First-principles data

With DFT-PBEsol, we obtain for alumotantite (AlTaO4) (remark: doubtful) a hole mass (harmonic mean over directions) of 1.458 m_e.
With DFT-PBEsol, we obtain for orthorhombic Mn2Cd2N (Cmmm, No. 65) a net moment of 0.00 μB per atom.